{"formula": "Ca2YCu2Si2S", "sg": "P63/mmc", "xc": "r2SCAN", "resistivity at 300 K of a square wire 8 nm wide in r2SCAN, with any correction for spin-orbit coupling [μΩ cm]": 33.1, "Drude lifetime of the electrons at 300 K in r2SCAN, with any correction for spin-orbit coupling [fs]": 15.1, "phonon-limited resistivity at 77 K by Ziman's formula in r2SCAN, with any correction for spin-orbit coupling [μΩ cm]": 3.68, "plasma energy in r2SCAN, with any correction for spin-orbit coupling [eV]": 3.40, "rise of the phonon-limited resistivity with temperature at 300 K in r2SCAN, with any correction for spin-orbit coupling [% per K]": 0.380, "ratio of the highest to the lowest resistivity by direction": 76.96}
{"formula": "CSi3Ti5", "sg": "P63/mcm", "xc": "r2SCAN", "resistivity at 300 K of a square wire 8 nm wide in r2SCAN, with any correction for spin-orbit coupling [μΩ cm]": 44.7, "Drude lifetime of the electrons at 300 K in r2SCAN, with any correction for spin-orbit coupling [fs]": 8.0, "phonon-limited resistivity at 77 K by Ziman's formula in r2SCAN, with any correction for spin-orbit coupling [μΩ cm]": 8.09, "plasma energy in r2SCAN, with any correction for spin-orbit coupling [eV]": 3.17, "rise of the phonon-limited resistivity with temperature at 300 K in r2SCAN, with any correction for spin-orbit coupling [% per K]": 0.390, "ratio of the highest to the lowest resistivity by direction": 2.38}
{"formula": "Ga4SeY3", "sg": "R-3m", "case": "spin-orbit: if heavy", "xc": "r2SCAN", "resistivity at 300 K of a square wire 8 nm wide in r2SCAN, with any correction for spin-orbit coupling [μΩ cm]": 64.1}
{"formula": "Sc2CBr", "sg": "R-3m", "case": "spin-orbit: if heavy", "xc": "r2SCAN", "resistivity at 300 K of a square wire 8 nm wide in r2SCAN, with any correction for spin-orbit coupling [μΩ cm]": 47.1}
{"formula": "GeSiTi", "sg": "C2/c", "xc": "r2SCAN", "resistivity at 300 K of a square wire 8 nm wide in r2SCAN, with any correction for spin-orbit coupling [μΩ cm]": 25.7, "Drude lifetime of the electrons at 300 K in r2SCAN, with any correction for spin-orbit coupling [fs]": 13.8, "phonon-limited resistivity at 77 K by Ziman's formula in r2SCAN, with any correction for spin-orbit coupling [μΩ cm]": 1.27, "plasma energy in r2SCAN, with any correction for spin-orbit coupling [eV]": 5.18, "rise of the phonon-limited resistivity with temperature at 300 K in r2SCAN, with any correction for spin-orbit coupling [% per K]": 0.397, "ratio of the highest to the lowest resistivity by direction": 1.15}
{"formula": "S3Sc5Si2", "sg": "C2/m", "case": "spin-orbit: if heavy", "xc": "r2SCAN", "resistivity at 300 K of a square wire 8 nm wide in r2SCAN, with any correction for spin-orbit coupling [μΩ cm]": 37.9}
{"formula": "MgTi2N3", "sg": "C2/m", "case": "spin-orbit: if heavy", "xc": "r2SCAN", "resistivity at 300 K of a square wire 8 nm wide in r2SCAN, with any correction for spin-orbit coupling [μΩ cm]": 46.7}
{"formula": "Sc4N3", "sg": "Cmmm", "case": "spin-orbit: if heavy", "xc": "r2SCAN", "resistivity at 300 K of a square wire 8 nm wide in r2SCAN, with any correction for spin-orbit coupling [μΩ cm]": 32.1}
{"formula": "Sc2MgB4N", "sg": "R-3m", "case": "spin-orbit: if heavy", "xc": "r2SCAN", "resistivity at 300 K of a square wire 8 nm wide in r2SCAN, with any correction for spin-orbit coupling [μΩ cm]": 33.1}
{"formula": "BeSiTi", "sg": "P63/mmc", "case": "spin-orbit: if heavy", "xc": "r2SCAN", "resistivity at 300 K of a square wire 8 nm wide in r2SCAN, with any correction for spin-orbit coupling [μΩ cm]": 29.6}
{"formula": "Zr2C", "sg": "R-3m", "case": "spin-orbit: if heavy", "xc": "r2SCAN", "resistivity at 300 K of a square wire 8 nm wide in r2SCAN, with any correction for spin-orbit coupling [μΩ cm]": 34.2}
{"formula": "MoN2Zr2", "sg": "P4/nmm", "case": "spin-orbit: if heavy", "xc": "r2SCAN", "resistivity at 300 K of a square wire 8 nm wide in r2SCAN, with any correction for spin-orbit coupling [μΩ cm]": 24.6}
{"formula": "Zr2AlC MAX phase", "sg": "P63/mmc", "xc": "r2SCAN", "resistivity at 300 K of a square wire 8 nm wide in r2SCAN, with any correction for spin-orbit coupling [μΩ cm]": 28.3, "Drude lifetime of the electrons at 300 K in r2SCAN, with any correction for spin-orbit coupling [fs]": 13.7, "phonon-limited resistivity at 77 K by Ziman's formula in r2SCAN, with any correction for spin-orbit coupling [μΩ cm]": 3.43, "plasma energy in r2SCAN, with any correction for spin-orbit coupling [eV]": 3.90, "rise of the phonon-limited resistivity with temperature at 300 K in r2SCAN, with any correction for spin-orbit coupling [% per K]": 0.382, "ratio of the highest to the lowest resistivity by direction": 4.60}
{"formula": "AlB6LiY", "sg": "Pmma", "case": "spin-orbit: if heavy", "xc": "r2SCAN", "resistivity at 300 K of a square wire 8 nm wide in r2SCAN, with any correction for spin-orbit coupling [μΩ cm]": 15.5}
{"formula": "CLiO2Ti2", "sg": "P-3m1", "case": "spin-orbit: if heavy", "xc": "r2SCAN", "resistivity at 300 K of a square wire 8 nm wide in r2SCAN, with any correction for spin-orbit coupling [μΩ cm]": 24.6}
{"formula": "Co3CuNi3Si14", "sg": "R3", "case": "spin-orbit: if heavy", "xc": "r2SCAN", "resistivity at 300 K of a square wire 8 nm wide in r2SCAN, with any correction for spin-orbit coupling [μΩ cm]": 27.3}
{"formula": "Ag4BaSr", "sg": "P6/mmm", "case": "spin-orbit: if heavy", "xc": "r2SCAN", "resistivity at 300 K of a square wire 8 nm wide in r2SCAN, with any correction for spin-orbit coupling [μΩ cm]": 27.2}
{"formula": "Sc2MgTiB4N2", "sg": "R3m", "xc": "r2SCAN", "resistivity at 300 K of a square wire 8 nm wide in r2SCAN, with any correction for spin-orbit coupling [μΩ cm]": 43.3, "Drude lifetime of the electrons at 300 K in r2SCAN, with any correction for spin-orbit coupling [fs]": 24.5, "phonon-limited resistivity at 77 K by Ziman's formula in r2SCAN, with any correction for spin-orbit coupling [μΩ cm]": 0.81, "plasma energy in r2SCAN, with any correction for spin-orbit coupling [eV]": 2.52, "rise of the phonon-limited resistivity with temperature at 300 K [% per K]": 0.555, "ratio of the highest to the lowest resistivity by direction in r2SCAN, with any correction for spin-orbit coupling": 8.15}
{"formula": "B4LiTi", "sg": "P6/mmm", "case": "spin-orbit: if heavy", "xc": "r2SCAN", "resistivity at 300 K of a square wire 8 nm wide in r2SCAN, with any correction for spin-orbit coupling [μΩ cm]": 21.7}
{"formula": "Ni2AlSi3", "sg": "P-4m2", "case": "spin-orbit: if heavy", "xc": "r2SCAN", "resistivity at 300 K of a square wire 8 nm wide in r2SCAN, with any correction for spin-orbit coupling [μΩ cm]": 18.9}
{"formula": "MgN8Sc7", "sg": "Fm-3m", "case": "spin-orbit: if heavy", "xc": "r2SCAN", "resistivity at 300 K of a square wire 8 nm wide in r2SCAN, with any correction for spin-orbit coupling [μΩ cm]": 64.7}
{"formula": "S2Sc3Si", "sg": "Immm", "case": "spin-orbit: if heavy", "xc": "r2SCAN", "resistivity at 300 K of a square wire 8 nm wide in r2SCAN, with any correction for spin-orbit coupling [μΩ cm]": 28.2}
{"formula": "Al2NiZr", "sg": "Cmcm", "case": "spin-orbit: if heavy", "xc": "r2SCAN", "resistivity at 300 K of a square wire 8 nm wide in r2SCAN, with any correction for spin-orbit coupling [μΩ cm]": 42.2}
{"formula": "C4OScTi4", "sg": "I4/m", "case": "spin-orbit: if heavy", "xc": "r2SCAN", "resistivity at 300 K of a square wire 8 nm wide in r2SCAN, with any correction for spin-orbit coupling [μΩ cm]": 19.9}